| Crystal | Functional | Remark | Energy of reaction with all species adsorbed separately [eV] |
|---|---|---|---|
| the reaction cyclo[C(CH(CH3)2)CH2CH2CH(CH3)CHCH]* → cyclo[C(CH(CH3)2)CH2CH2C(CH3)CHCH]* + H* on Ru(0001) | r2SCAN+rVV10//rev-vdW-DF2 | not checked against measurements | -0.20 |
| (CH₃)₂NNH₂* dissociation into N(CH₃)₂* and NH₂* on Mo(110) | optB88-vdW//rev-vdW-DF2 | not checked against measurements | -2.35 |